Simulation summary

Compound & Symmetry & Case & Theory & Remark & Result \\
\hline
cubic BN (F-43m) doped with Be on 6.25% of the B sites (5.3×10²¹ cm⁻³) & - & periodic array of neutral dopants, at the undoped r2SCAN lattice, no spin-orbit coupling & LAK on r2SCAN geometries & the same calculation in HSE06 missed its lab check & calculated change in the band gap (undoped host with as many holes in jellium) 0.107 eV; optical effective mass (undoped host with as many holes in jellium) 0.758 m_e; unscreened plasma energy (undoped host with as many holes in jellium) 3.11 eV \\
La on Ti's site in a stack of amorphous Al2O3 between TiN(001) electrodes with 5.2 more O per nm² & - & 1.4 Å from the electrode's outer plane at interface 1, at a site bonded to 5 N + 1 O, 8.6×10¹³ per cm² & HSE06 hybrid DFT & one site in one model; the defect moves or rebonds away from this site & Bader charge of the La atom 2.14 e \\
bare anatase TiO$_2$(101) & - & reaction Sn(NMe2)4 → Sn(NMe2)3* + NMe2* (dissociative adsorption), 1.16 nm² cell & HSE06-D3(BJ)//r2SCAN+rVV10 & r2SCAN+rVV10 missed its lab check on barriers; crowded by its periodic images & activation barrier (from the adsorbed state) 0.03 eV; transition-state energy (relative to the separated reactants) -2.50 eV; reverse barrier 0.09 eV; overall barrier (largest rise from any state to a later one) 0.03 eV \\
IrAl & Pm-3m & Cr migration by the vacancy mechanism, on Al's site, paired with a vacancy of Al & PBEsol on r2SCAN geometries & not checked against measurements & solute-vacancy binding energy (positive if they attract) -0.06 eV \\
Ti & P63/mmc & free-standing 0.61 nm diameter [2-1-10] nanowire, 5 atoms per repeat & r2SCAN meta-GGA & partly reconstructed from the ideal cut; magnetic here, unlike the bulk, perhaps spuriously & mean change in bond length on relaxing from the ideal cut -3.7 %; largest distance between nuclei across the wire 4.5 Å \\
heavily oxygen-doped 3C-SiC (F-43m, doping concentration 3.0×10²¹ cm⁻³, 6.25% Si-site substitution) & - & periodic array of neutral dopants, at the undoped r2SCAN lattice, site symmetry mm2, no spin-orbit coupling & HSE06 on r2SCAN geometries & not checked against measurements & dopant scattering potential for electrons (rms matrix element times cell volume, between states 1.44 Å⁻¹ apart and 0.00 eV from the band edge) 28 eV Å³ \\
C_i at the asymmetric Σ17 61.9° (1 $\bar{5}$ 5)/($\bar{7}$ $\bar{1}$ 1) GB in fluorite CoSi$_2$ & - & site ranked 56 of 107 from the most stable by a learned potential, 0.99 solute atoms per nm² & RPBE & not checked against measurements; may depend on the cell's size & segregation energy from its most stable site in bulk CoSi2 (negative if bound) 0.55 eV \\
ionizing electron–Cr(CO)$_4$(OH$_2$) collision in the gas phase that yields the Cr(CO)$_4$ cation, a neutral H$_2$O fragment and 2 free electrons & - & - & B2GP-PLYP-D3(BJ)//ωB97X-D3(BJ) & not checked against measurements; a ground state's spin is unsure & thermochemical threshold energy at 0 K 9.12 eV \\
wurtzite AlN & P63mc & Ni on Al's site, charge +1, spin 1, about C3v symmetry, nucleus: Ni with 4 N at 1.89 to 1.93 Å, part of the defect and with the most spin & HSE06 hybrid DFT & transition-metal guests' couplings missed their lab check; may be spin-contaminated; much of the isotropic part may be the PAW potential's error; the orbital term is left out, and may be large & principal ⁶¹Ni hyperfine value (smallest in size) 19.2 MHz; principal ⁶¹Ni hyperfine value (middle in size) 19.2 MHz; principal ⁶¹Ni hyperfine value (largest in size) 100 MHz; core-polarization part of the isotropic ⁶¹Ni hyperfine coupling 74.6 MHz \\
OH-terminated α-cristobalite SiO$_2$(101) with 4.9 single Si-OH groups per nm² & - & band of the C-C stretch of CH bonded to two C and Ru (mixed with the bend of CH bonded to two C and Ru; the lower in wavenumber of 2 such; 2 modes per cell) at the reacting site before the step O-Ru(EtCp)* + N2H4 → O-Ru(NHNH2)* + EtCpH (earlier: Ru(EtCp)(dmpd) binds at O-H and loses dmpd as Hdmpd; dmpd = 2,4-dimethylpentadienyl), 1.6 nm² cell & r2SCAN+rVV10 & not checked against measurements & infrared intensity (per cell, field normal to the surface) 0.8 km/mol \\
(110)-oriented W surface carrying 50% of a monolayer of O in threefold hollows with 2×1 ordering & - & reaction N2H4 → NHNH2* + H* (dissociative adsorption), 1.13 nm² cell & r2SCAN+rVV10 & - & zero-point correction to the activation barrier (from the adsorbed state) -0.15 eV; zero-point correction to the transition-state energy (relative to the separated reactants) -0.05 eV; zero-point correction to the adsorption energy before reaction 0.11 eV; zero-point correction to the reaction energy (from the separated reactants to the product) 0.04 eV \\
near-interface oxygen vacancy in the Al$_2$O$_3$/Ga-terminated GaAs(001) stack & - & 1.3 Å into the amorphous Al2O3 from interface 2, the lower cation-terminated (001) face of GaAs against Al2O3, at a site bonded to 2 Al + 1 Ga & r2SCAN meta-GGA & one site in one model; not converged with the cell's size; a lower structure may be missing; the same calculation in HSE06 missed its lab check & transition level above valence band of GaAs (+2/+1) 0.38 eV \\
interstitial gallium near the interface between amorphous HfO$_2$ and the underlying amorphous InGaZn$_4$O$_7$ & - & 1.0 Å into the amorphous InGaZn4O7 from interface 2, bonded to 5 O at charge +3, Fermi level at the VBM of amorphous InGaZn4O7, against α-Ga & HISS & one site in one model; includes a wider rearrangement of the stack; the defect moves or rebonds away from this site; not converged with the cell's size; a hybrid's energy for a metal is a doubtful reference; not checked against measurements & formation energy (charge +3) -11.45 eV \\
monoclinic HfO2 & P21/c & In on Hf's site next to Zr on Hf's site, charge 0, spin 1/2, about C1 symmetry, nucleus: Hf with 7 O at 2.05 to 2.24 Å, 2.11 Å from the atom with the most spin & PBEsol on HSE06 geometries & the isotropic part lacks core polarization & isotropic ¹⁷⁷Hf hyperfine coupling a -12.2 MHz; axial ¹⁷⁷Hf hyperfine coupling b (A∥ = a + 2b) -0.40 MHz \\
RuCl2(CO)3* → RuCl(CO)3* + Cl* on Ru(0001) already carrying 13.8 × 10¹⁴ Al adatoms/cm² & - & supercell area of 1.02 nm² & harmonic transition-state theory on rev-vdW-DF2 & this method missed its lab check on clean surfaces' barriers; an adsorbed state may be short-lived; it may split as it lands; may be too fast, as any rise to the separated fragments isn't counted & log10 of the forward rate constant in s⁻¹ (200 °C) 11.7; log10 of the forward rate constant in s⁻¹ (300 °C) 11.8; log10 of the forward rate constant in s⁻¹ (400 °C) 12.0 \\
cubic zinc sulphide & - & copper incorporated on the zinc sublattice ($\mathrm{Cu_{Zn}}$), net spin 1 μB at charge 0 and 0 μB at charge -1 & HISS + one-dimensional multiphonon theory with HSE06 coupling & from an extrapolated curve; other routes probably dominate; such values missed their lab check badly, and real capture can be far faster & direct multiphonon capture cross-section at 300 K (hole capture at charge -1) 1.8e-22 cm² \\